DFT results

* SrGeP2O8 [C2/m]: r2SCAN meta-GGA θD from elastic constants 561.1 K
* Y3Mg4Al2 [C2/m]: DFT-LDA electronic DOS in a window of about ±0.2 eV centered on the Fermi energy 0.630 states/eV per atom
* Ag2SnSe3 [Cmc21], (001) in-plane biaxial strain of -3%: HSE06 hybrid DFT calculated lowest direct bandgap 0.638 eV
* C8H10N2 [P21/c], at 4 GPa: HSE06+D3(BJ) calculated lowest direct bandgap 7.202 eV, hole eff. mass (directional harmonic avg.) 1.306 m_e
* CuGa4AlTe8 [P-42m]: r2SCAN meta-GGA volume 30.3 Å3/atom
* CdO [Pm-3m]: rSCAN electronic DOS in a window of about ±0.2 eV centered on the Fermi energy 0.265 states/eV per atom, ⟨vF⟩ 1.500 10⁵ m/s
* TaWS2Se2 [R3m]: rMS-RPBEl electronic DOS in a window of about ±0.2 eV centered on the Fermi energy 0.424 states/eV per atom
* Pb2SnSTe2 [I4/mmm]: SevenNet-0 (machine-learned potential) K0 36 GPa
* Ga2TeSe2 [P1], (001) in-plane biaxial strain of -2.4%: DFT (PBEsol) hole eff. mass (directional harmonic avg.) 0.249 m_e, elastic strain energy 8.736 meV/atom, mean biaxial stress (tension positive) -2.199 GPa
* Ta5Ni [P4/mmm]: WC electronic DOS in a window of about ±0.2 eV centered on the Fermi energy 1.185 states/eV per atom
* Y6In2CN [P4/mmm]: SevenNet-0 (machine-learned potential) formation energy from the elements -0.81 eV per atom
* Pb3CdSSe3 [P4mm], (001) in-plane biaxial strain of -0.5%: DFT (PBEsol) elastic strain energy 0.696 meV/atom, mean biaxial stress (tension positive) -0.750 GPa
* TiNbO4 [I-4m2]: DFT-LDA electronic DOS in a window of about ±0.2 eV centered on the Fermi energy 0.747 states/eV per atom, degree of spin polarisation around EF 47.92 %, largest local magnetic moment (spin contribution) 0.305 Bohr magnetons
* Pd3Si4 [R-3m]: MACE-MPA-0 (machine-learned potential) formation energy from the elements -0.31 eV per atom
* Cu2SiS3 [Imm2]: r2SCAN0 (remark: doubtful: it includes the strain energy of another functional's geometry) energy relative to the Cc ordering 15.32 meV/atom
* Zr4HfAlN6 [C2/m]: PET-OMat-S (machine-learned potential) polycrystalline shear modulus in the Voigt-Reuss-Hill approximation 93.17 GPa, Hill-averaged Young's modulus 230.7 GPa, ν_VRH 0.238, longitudinal sound velocity vl (polycrystalline) 6.239 km s⁻¹, speed of sound (shear waves, polycrystal) 3.657 km s⁻¹, θD from elastic constants 513.4 K